[r²SCAN+rVV10] AlN in the NaCl (B1) structure containing 8.33% dysprosium on the metal sites, no applied stress, one SQS realization with cell contents Al44Dy4N48: mean Bader charge of Al = 2.53 e, mean Bader charge of Dy = 1.88 e, mean Bader charge of N = -2.48 e
[B2GP-PLYP-D3(BJ)//ωB97X-D3(BJ)] formation of the SiF(OH)⁺/OH⁻ ion pair in electron collisions with free SiF(OH)2 molecules (remark: not checked against measurements): thermochemical threshold energy at 0 K = 11.44 eV
[PBEsol + defect scattering theory] Ta (Im-3m), Cu_Ta: residual resistivity in the dilute limit = 4.09 μΩ cm per at.%
[r²SCAN+rVV10] single Ru atom on suspended 1H-MoS2 monolayer with a nearest opposite-face pair of S vacancies at 2% biaxial tension, transition-state structure for through-plane migration across the sheet (remark: the spin state depends on the k-mesh): Hirshfeld moment of Ru = 0.79 μB, net spin moment = 0 μB